Calculated properties

Sc2CoRu intermetallic (space group #123) by r2SCAN → d(log moment)/d(log volume) 2.10, K 118 GPa
C6H3B3F9K3 (space group #2) by r2SCAN+rVV10 → modulus of rigidity 8.1 GPa, elastic modulus 21.6 GPa, Poisson ratio 0.33, ρ_calc 2.17 g/cm3, K 19.8 GPa, universal anisotropy factor AU 2.4
gold tin phosphide AuSn5P4 (space group #139) by r2SCAN → CIE 1976 lightness 86, CIELAB red-green coordinate a* 1, CIE 1976 b* coordinate -1, chroma (C*ab) 2
Mg2Cu2In intermetallic (space group #12) by r2SCAN → electric field gradient Vzz at Mg -0.50 ×10²¹ V/m², Mg quadrupolar asymmetry parameter ηQ 0.76, absolute value of eQV_zz/h at the magnesium nucleus 2.42 MHz, highest ν_NQR(Mg) 0.665 MHz, electric field gradient Vzz at Cu 4.42 ×10²¹ V/m², Cu quadrupolar asymmetry parameter ηQ 0.58
lithium scandium tin oxide LiSc2SnO (space group #123) by r2SCAN → absolute value of eQV_zz/h at the scandium nucleus 20.0 MHz, highest ν_NQR(Sc) 3.97 MHz, electric field gradient Vzz at Sn -1.25 ×10²¹ V/m², Sn quadrupolar asymmetry parameter ηQ 0.00, electric field gradient Vzz at O 0.63 ×10²¹ V/m², O quadrupolar asymmetry parameter ηQ 0.00
yttrium ruthenium germanide YRuGe (space group #62) by r2SCAN (remark: metallic, and in good metals electrons carry most of the heat) → bulk modulus divided by modulus of rigidity 2.53, longitudinal speed of sound 5.08 km s⁻¹, shear sound velocity 2.58 km s⁻¹, average sound speed v_avg 2.90 km s⁻¹, Debye temperature θD 325 K, minimum lattice contribution to the thermal conductivity 0.81 W/m-K
Cr4Fe (space group C2/m) by r2SCAN → average Cr Bader charge 0.12 e, average Fe Bader charge -0.50 e
potassium cobalt rhodium selenide K3CoRh2Se6 (space group #12) by r2SCAN → volume 22.3 A^3/atom